crystal & space group & case & theory & work function [eV] \\
\hline
Ca2 Mg1 Sr2 & I4/mmm & (100) slab, 8.3 Å film & DFT-r2SCAN & 2.7 \\
Ba1 Ga2 Ni1 & Cmcm & (001) slab, 10.6 Å film & r²SCAN+rVV10 & 3.3 \\
Au1 La3 Rh1 & - & (110) slab, about 12 Å thick (on the ordered crystal's own axes) & DFT-r2SCAN & 2.8 \\
Cr4 Mo1 & I4/m & (110) slab, 9.1 Å film & DFT-PBEsol & 4.0 \\